First-principles data

Crystal  Symmetry  Case  Functional  Remark  Formation energy [eV]
Ca3CuRhO6  C2/c  neutral Li interstitial, 44-atom cell, from the pure elements  MACE-MPA-0 (machine-learned potential)  -  -1.28
Be2Hg2STe3  Pmm2  neutral S on the Te site (next to 2 Be), 32-site supercell, all Δμ = 0 relative to the elemental phases  PBEsol  -  -0.59
TiCo2Al3  P4/mmm  neutral Ti-on-Co antisite, 24-atom cell, from the pure elements  LDA  doubtful: it includes the strain energy of another functional's geometry  1.52
In5P3AsSb  Cm  neutral missing P atom (site 2 of 3), 30-site supercell, all Δμ = 0 relative to the elemental phases  SCAN+rVV10  doubtful: it includes the strain energy of another functional's geometry  2.50
MgNiZn11  P-1  neutral O interstitial, 26-atom cell, from the pure elements  AM05  doubtful: it includes the strain energy of another functional's geometry  -1.90
Pt2Pd3  I4/mmm  neutral missing Pd atom (next to 4 Pd and 8 Pt), in the palladium-rich limit, using a cell of 25 atoms  PBEsol  -  1.27
Sr2Cu2ZrSe5  C2/m  neutral missing Cu atom, 30-site supercell, all Δμ = 0 relative to the elemental phases  r²SCAN  -  0.57
ZnAs2  I4122  neutral As interstitial, 24-atom cell, As-rich  LAK  doubtful: it includes the strain energy of another functional's geometry  2.92
K2LiSb  Cmcm  neutral missing Sb atom, 32-site supercell, all Δμ = 0 relative to the elemental phases  PBEsol  -  2.87
Ga7As5Sb2  P1  neutral As-on-Sb antisite (site 2 of 2), 28-atom cell, from the pure elements  r2SCAN+D3(BJ)-ATM  -  -0.55
Mg2NiO3  P-3m1  neutral O vacancy (next to 3 Mg and 3 Ni), 54-atom cell, from the pure elements  PBEsol  -  4.19
ScHfCu  I4mm  neutral Hf-on-Sc antisite, 27-atom cell, from the pure elements  HSE06  doubtful: it includes the strain energy of another functional's geometry  -0.19
barium diselenite (BaSe2O5)  C2/c  neutral missing O atom (site 1 of 3), 32-site supercell, all Δμ = 0 relative to the elemental phases  r2SCAN+D3(BJ)  -  2.13
Na2MnSiSe4  P-4  neutral missing Na atom (site 1 of 3), 32-site supercell, all Δμ = 0 relative to the elemental phases  PBEsol  -  1.99
Hf3RhCoCuAl3  P-6  neutral Co on the Al site, 27-site supercell, all Δμ = 0 relative to the elemental phases  HSE06  doubtful: it includes the strain energy of another functional's geometry  -0.28
Ba3Ca3As2P4  P-62m  neutral interstitial As, 36-site supercell, all Δμ = 0 relative to the elemental phases  HSE06  doubtful: it includes the strain energy of another functional's geometry  1.43
ZnPS3  -  neutral missing S atom (site 2 of 3) in a sheet, 30-site supercell, all Δμ = 0 relative to the elemental phases  MACE-MPA-0+D3(BJ) (machine-learned potential)  -  1.46
YSc4AlN6  Cm  neutral missing N atom (next to 2 Al and 4 Sc), 24-site supercell, all Δμ = 0 relative to the elemental phases  r²SCAN  -  3.73
La2Ni4AgP3  P-4m2  neutral Ni vacancy (site 1 of 3), 30-atom cell, from the pure elements  BEEF-vdW  doubtful: it includes the strain energy of another functional's geometry  0.70
Sc4InAlN6  P2/m  neutral missing Sc atom (site 1 of 2), 24-site supercell, all Δμ = 0 relative to the elemental phases  PBEsol  -  9.08
Mg2NbIn  P4/mmm  neutral Mg-on-In antisite, 32-atom cell, from the pure elements  vdW-DF2  -  0.16
Sc3GaO  P63/mmc  neutral Sc vacancy, 30-atom cell, from the pure elements  PBEsol  -  1.33
Ba2Al7Ge  P-4m2  neutral C at an interstitial site, 40-site supercell, all Δμ = 0 relative to the elemental phases  PBEsol  -  1.19
MgY3Ni8  Cm  neutral Y vacancy (next to 3 Mg, 12 Ni and 1 Y), 36-atom cell, from the pure elements  PET-OMat-S (machine-learned potential)  -  2.17